Calculated properties

Calculations on Cd_Na in Na2BaNBr (space group P4/mmm) (25% Cd) with RPBE yield a density of states within about 0.4 eV of the Fermi level of 0.193 states/eV per atom.
With PBEsol, we obtain for TaTi2C2Si (space group P3m1) a density of states within about 0.4 eV of the Fermi level of 0.328 states/eV per atom.